Calculated properties

ordered Sc2Hf0.5Ti0.5O5 (Cm), Cd-for-Sc substitution (site 1 of 4), 1 in 12; r2SCAN+D3(BJ)-ATM; theoretical widest DOS gap near the Fermi level EF: 2.948 eV; theoretical E_gap (HOMO-LUMO): 0.573 eV
Na2Ba2UO2S4 (P-1), Cl-for-O substitution, 1 in 6; HSE (remark: doubtful); theoretical widest DOS gap near the Fermi level EF: 2.530 eV
ordered ZnS0.625Te0.375 (Cm), Al-for-Zn substitution (site 6 of 8), 6.25% Al; TASK; theoretical widest DOS gap near the Fermi level EF: 2.261 eV; theoretical E_gap (HOMO-LUMO): 0.000 eV
Ag2CO3 (P21/m), Lu substituting for Ag, 8.33% Lu; HSE; theoretical widest DOS gap near the Fermi level EF: 1.391 eV; theoretical E_gap (HOMO-LUMO): 1.391 eV; vs lab value: undoped Ag2CO3 (monoclinic, P21/m): band gap = 2.5 eV
Cu2ZnSnSe4 (I-42m), Na substituting for Sn, 1 in 4; HSE (remark: doubtful: the moment doesn't fit the electron count, so bands are partly filled on this k-mesh); theoretical widest DOS gap near the Fermi level EF: 0.375 eV; theoretical E_gap (HOMO-LUMO): 0.000 eV; total spin moment per cell: 0.750 Bohr magnetons; maximum atom-resolved spin moment: 0.044 Bohr magnetons; vs lab value: undoped Cu2ZnSnSe4 (tetragonal, I-4): band gap = 1.0 eV
A-type Y2O3 (P-3m1), Ta substituting for Y, 1 in 18; HSE; theoretical widest DOS gap near the Fermi level EF: 3.285 eV; theoretical E_gap (HOMO-LUMO): 0.644 eV; total spin moment per cell: 2 Bohr magnetons; maximum atom-resolved spin moment: 1.216 Bohr magnetons; vs lab value: undoped Y2O3 (cubic, Ia-3): band gap = 5.6 eV
GeBi2Te4 (R-3m), Ca-for-Bi substitution, 1 in 8; HSE; theoretical widest DOS gap near the Fermi level EF: 1.107 eV; theoretical E_gap (HOMO-LUMO): 0.000 eV; vs lab value: undoped GeBi2Te4 (R-3m): band gap = 0.2 eV (0 K)
MgCdZnS3 (Cm), Ga-for-Cd substitution, 16.7% Ga; HSE; theoretical widest DOS gap near the Fermi level EF: 2.406 eV; theoretical E_gap (HOMO-LUMO): 0.000 eV
Ga4AlN3P2 (C2), Si-for-Ga substitution (4-fold site), 1 in 12; GGA-PBEsol; theoretical widest DOS gap near the Fermi level EF: 1.424 eV; theoretical E_gap (HOMO-LUMO): 0.000 eV
ordered Cd0.6Hg0.4Te (Cm), S-for-Te substitution (next to 4 Cd), 1 in 15; r2SCAN0+SOC; theoretical widest DOS gap near the Fermi level EF: 1.333 eV; theoretical E_gap (HOMO-LUMO): 1.333 eV
RbNaPtAs2 (Cmcm), Se-for-As substitution, 1 in 16; HSE; theoretical widest DOS gap near the Fermi level EF: 0.555 eV; theoretical E_gap (HOMO-LUMO): 0.000 eV
ordered In0.5Ga0.5P0.5As0.5 (R3m), neutral As vacancy defect (site 2 of 4), 48-atom cell; HSE (remark: doubtful); theoretical widest DOS gap near the Fermi level EF: 0.429 eV; total spin moment per cell: 1 Bohr magnetons